{"formula": "Imma Zn2SnO4(010) [spinel (110)] on F-43m HoNiSb(110), fit 3", "xc": "r2SCAN+rVV10", "work of separation (WoS) [J m⁻²]": 2.90, "minimum interfacial distance [angstrom]": 2.06, "interface dipole Δ [eV]": 0.745}
{"formula": "ZnS(100) (F-43m) with a SrO2(001) (I4/mmm) overlayer", "xc": "r2SCAN+rVV10 with HSE06 band edges", "valence band offset ΔE_v (positive if lower in ZnS) [eV]": -0.622, "conduction band offset ΔE_c (positive if lower in ZnS) [eV]": 0.679}
{"formula": "tetragonal SrNi2As2", "sg": "No. 139", "xc": "PBEsol", "theoretical density [g/cm^3]": 6.88, "energy above the convex hull of competing phases [meV atom⁻¹]": -17, "total DOS at the Fermi energy [per eV per atom]": 0.51}
{"formula": "Ta4AlC3(0001) (P6_3/mmc) contact to ZnSe(110) (F-43m)", "xc": "r2SCAN+rVV10 with HSE06 band edges", "remark": "this method failed a lab check: a barrier's change between two metals on one substrate", "electron barrier height [eV]": 0.0216, "hole barrier height [eV]": 2.32}